Simulation summary

formula & space group & system & theory & remark & result \\
\hline
aqueous Si-O scission with F⁻ as the etching species (Si(OH)$_{3}$-OSiH$_{3}$ cluster for SiO$_{2}$) & - & microsolvated by 4 extra waters, 1 mol/L etchant, associative route & LC-ωPBE-D3(BJ)/SMD//B3LYP-D4 & this method missed its lab check & Gibbs energy of the reactant complex relative to the separated reactants (25 °C) 12.7 kJ/mol; Gibbs energy of the first transition state relative to the separated reactants (Si-F forms, 25 °C) 43.6 kJ/mol; Gibbs energy of the intermediate relative to the separated reactants (adduct, 25 °C) 27.0 kJ/mol; Gibbs energy of the second transition state relative to the separated reactants (Si-O breaks, 25 °C) 65.7 kJ/mol; Gibbs energy of the product complex relative to the separated reactants (25 °C) 30.8 kJ/mol \\
gas-phase reaction Si(OMe)3(OSiMe3) → Si(OMe)3 + OSiMe3 & - & - & a collision-limit estimate on PBE0-D3(BJ) & not checked against measurements & log10 of an upper bound on the high-pressure rate constant in s⁻¹ (200 °C) -43.2; log10 of an upper bound on the high-pressure rate constant in s⁻¹ (300 °C) -32.1; log10 of an upper bound on the high-pressure rate constant in s⁻¹ (400 °C) -24.3 \\
wurtzite AlN with 16.7% B and 16.7% Gd on the cation sublattice & - & cell and ions relaxed to zero stress, single Al$_{32}$B$_{8}$Gd$_{8}$N$_{48}$ SQS cell & r2SCAN+rVV10 & - & static permittivity perpendicular to c (at fixed strain) 11.01; static permittivity along c (at fixed strain) 13.40 \\
the gas-phase reaction Hf(CH3O)3Cp + C6H5OH → Hf(OC6H5)(CH3O)3 + CpH & - & second reactant: a molecular model of a phenolic hydroxyl; surface modeled: an oxidised carbon mask, or a resist & ωB97X-D3(BJ) & - & reaction entropy at 298 K and 1 bar 31.4 J/(mol K); zero-point contribution to the reaction enthalpy -5.9 kJ/mol \\
oxygen–gallium neutral-atom pair in isolation & - & lowest electronic state found, interaction energy divided by the bare nuclear Coulomb repulsion & scalar-relativistic r2SCAN & not checked against measurements & screening function (1.5 Å apart) -0.00156 \\
amorphous multicomponent oxide with In, Ga and Zn cations in a mole ratio of 1:3:2 & - & In atom (bonded to 5 O; to 6 O without the defect; 2.46 Å from the defect) at an O vacancy (charge 0; the missing O was bonded to 3 In and 1 Ga; nearest metals Ga at 1.7 Å, In at 2.2 Å, In at 2.5 Å, In at 2.6 Å and Zn at 3.1 Å) & r²SCAN & such values missed their lab check, which had only other elements; a learned potential made the glass & quadrupole coupling C_Q of ¹¹⁵In 186 MHz; field-gradient asymmetry η 0.84 \\
bare Ru(0001) & - & reaction C6H15O3Si* + H2O → Si(nPr)(OMe)3 + OH* at a full inhibitor layer of trimethoxy(propyl)silane (bound by Si(nPr)(OMe)3 → SiC6H15O3* + ½ H2; 1.9 per nm²), 1.57 nm² cell, gas at 10 Pa & transition-state theory on optB88-vdW//r2SCAN+rVV10 & r2SCAN+rVV10 missed its lab check on layers' densities and losses & Arrhenius activation energy of the reaction from the adsorbed state (250 °C) 0.85 eV; log10 of the rate constant of the reaction from the adsorbed state in s⁻¹ (250 °C) 4.4; log10 of the reverse rate constant in s⁻¹ (250 °C) -0.2; Arrhenius activation energy of desorption of the gaseous product (250 °C) 1.17 eV; log10 of the rate constant of desorption of the gaseous product in s⁻¹ (250 °C) 9.2; log10 of the reaction probability per collision (250 °C) -10.6 \\
amorphous In-Ga oxide (In:Ga = 1:1) & - & Ga atom (bonded to 4 O; 2.88 Å from the defect) at interstitial H (charge +1; as a hydroxyl; nearest metals In at 2.6 Å, In at 2.7 Å, Ga at 2.8 Å, In at 2.8 Å and Ga at 2.9 Å) & HSE06 on r2SCAN geometries & such values missed their lab check; a learned potential made the glass; the sign means little, as η is near 1 & quadrupole coupling C_Q of ⁷¹Ga 18.2 MHz \\
gas-phase dissociative ionization e⁻ + MoOCl(NEtMe) → MoOCl⁺ + NEtMe + 2 e⁻ & - & - & ωB97M-V//ωB97X-D3(BJ) & not checked against measurements; a ground state's spin is unsure & thermochemical threshold energy at 0 K 11.59 eV \\
amorphous SiO$_{2}$ with 4.1 OH/nm² & - & aniline adsorbed, 10 Pa gas pressure, 1.45 nm² cell & transition-state theory on optB88-vdW//r2SCAN+rVV10 & not checked against measurements; one patch of a glass that a learned potential made; the slab has a lower form & log10 of the equilibrium fractional coverage by the intact molecule, ignoring reactions (250 °C) -1.5 \\
NaCl-type AlN with 4.17% Zn and 4.17% Si substitution on the cation sublattice & - & cell and ions relaxed to zero stress, single Al$_{44}$Zn$_{2}$Si$_{2}$N$_{48}$ SQS cell & LDA & not checked against measurements & lattice constant a 4.017 Å \\
HfZrO4 & P21 & Bi on Zr's site, an ordered alloy & HSE06 & spin-orbit coupling matters here, and is left out; the host's gap may be too narrow; this method missed its lab check & transition level above valence band (+1/-1) 1.99 eV; transition level below conduction band (+1/-1) 3.76 eV \\
reaction RhCp(CO)2* → Rh(cyclo[CCHCHCHCH])(CO)2* + H* on Rh(111) & - & - & rev-vdW-DF2 & this method puts whole depositions too far uphill; a ligand is bound by another atom than usual & reaction energy (each species adsorbed separately) -0.88 eV \\
SiHI$_{3}$/Cu(111) & - & - & rev-vdW-DF2 & some starts fell apart, so it may be short-lived & zero-point energy change on adsorption -0.03 eV; net Bader charge on the adsorbate 0.00 e; work function change on adsorption (one adsorbate per 0.9 nm²) -1.02 eV; highest harmonic wavenumber of the adsorbate 2073 cm-1 \\
CHCHCH on Si-terminated CoSi$_{2}$(111) & - & - & rev-vdW-DF2 & - & net Bader charge on the adsorbate -1.42 e; work function change on adsorption (one adsorbate per 1.12 nm²) -0.50 eV; highest harmonic wavenumber of the adsorbate 3084 cm-1 \\
amorphous HfO$_{2}$ with 6.7 OH/nm² & - & tetrakis(tert-butoxo)hafnium adsorbed, 10 Pa gas pressure, 2.39 nm² cell & transition-state theory on optB88-vdW//r2SCAN+rVV10 & not checked against measurements; one patch of a glass that a learned potential made & log10 of the equilibrium fractional coverage by the intact molecule, ignoring reactions (250 °C) 0.0 \\
bixbyite In2O3 & Ia-3 & interstitial O, net spin 0 μB at charge +2 and 1 μB at charge +1, in a metastable form at charge +2 & DD-r2SCAN & one vibration describes it poorly; from an extrapolated curve; such values missed their lab check & Huang Rhys factor (charge +2, from the geometry of charge +1) 37; Huang Rhys factor (charge +1, from the geometry of charge +2) 120 \\
gaseous dmap & - & name: 1-dimethylamino-2-propoxyl radical & binary-encounter-Bethe (BEB) theory on Hartree-Fock orbitals with an ωB97M-V threshold & not checked against measurements & total electron-impact ionization cross section at 70 eV 16.0 Å²; total electron-impact ionization cross section at 100 eV 15.9 Å²; total electron-impact ionization cross section at 200 eV 12.9 Å²; total electron-impact ionization cross section at 500 eV 7.70 Å²; total electron-impact ionization cross section at 1000 eV 4.70 Å² \\
initially bare Ge(100), with buckled dimers (p(2×2)), after adsorbing 3.1 HBr per nm² & - & 1.28 nm² cell & r2SCAN+rVV10 & - & number of broken back bonds in the cell 0.0 \\
gaseous AlMe(hfac) & - & name: (hexafluoroacetylacetonato)(methyl)aluminium & binary-encounter-Bethe (BEB) theory on Hartree-Fock orbitals with an ωB97M-V threshold & not checked against measurements & peak total electron-impact ionization cross section 20.0 Å²; electron energy at the peak of the ionization cross section 102 eV \\
AlHI⁻ formation by electron attachment to gas-phase AlH$_{2}$I with loss of a neutral hydrogen atom & - & - & r2SCAN-D4//ωB97X-D3(BJ) & not checked against measurements & thermochemical threshold energy at 0 K 1.64 eV \\
β-silicon nitride & - & substitutional arsenic impurity at the nitrogen site, charge +1, spin 1/2, on the N site with 3 Si at a mean 1.73 Å, about C3h symmetry, nucleus: Si with 4 N at 1.72 to 1.74 Å, 4.39 Å from the atom with the most spin, mean of 6 alike & r2SCAN on HSE06 geometries & this charge is never the stable one; the isotropic part lacks core polarization & isotropic ²⁹Si hyperfine coupling a -1.31 MHz; axial ²⁹Si hyperfine coupling b (A∥ = a + 2b) -0.28 MHz \\
bare Mo(110) & - & reaction SiH2(NEt2)2 → C8H21N2Si* + H* (by C-H scission; SiH2(NEt2)2 = bis(diethylamino)silane) at a full inhibitor layer of butanethiol (bound by BuSH → C4H9S* + ½ H2; 5.9 per nm²), 1.54 nm² cell, gas at 10 Pa & transition-state theory on r2SCAN+rVV10 & not checked against measurements; from a constrained structure, not a true saddle; the final products' energy is unknown; with estimated vibrations & log10 of the net rate per site in s⁻¹, ignoring competing reactions (150 °C) -56.5; log10 of the net rate per site in s⁻¹, ignoring competing reactions (250 °C) -46.3; log10 of the net rate per site in s⁻¹, ignoring competing reactions (350 °C) -39.4 \\
amorphous multicomponent oxide with In, Ga and Zn cations in a mole ratio of 2:1:2 & - & O atom (bonded to 1 In, 1 Ga and 2 Zn; 3.66 Å from the defect) at interstitial H (charge -1; as H on metal; nearest metals Ga at 1.6 Å, Ga at 2.1 Å, Zn at 2.9 Å, Ga at 3.2 Å and Ga at 3.2 Å) & r²SCAN & not checked against measurements; a learned potential made the glass; usually not the lowest form at this charge; without the cell's charged background, about 0.2 eV higher per unit of positive charge; with the core hole its sign may differ & initial-state O 1s binding-energy shift (relative to its element's mean in the defect-free film) 0.11 eV; initial-state O 1s binding-energy shift (relative to the same atom without the defect) -0.01 eV \\